{"compound": "Si0.5Ge0.5(100)-(2×1), with one H on each dimer atom, then modified (H replaced by F: 6.5 per nm²)", "system": "recoil ejection of SiF3 from the surface, 3.594 eV of recoil energy imparted along the outward normal to the entire SiF3 moiety, attached via 1 Si–Ge bond with its Si lying 0.98 Å beneath the topmost atom, 1.22 nm² simulation cell, 0 K, single run", "method": "r2SCAN molecular dynamics", "sphere-integrated magnetic moment on the SiF3 fragment after 20.82 fs [μB]": 0.00, "sphere-integrated magnetic moment on the SiF3 fragment after 40.43 fs [μB]": 0.00, "sphere-integrated magnetic moment on the SiF3 fragment after 69.85 fs [μB]": 0.00, "sphere-integrated magnetic moment on the SiF3 fragment after 112.35 fs [μB]": 0.34, "sphere-integrated magnetic moment on the SiF3 fragment after 184.27 fs [μB]": 0.44}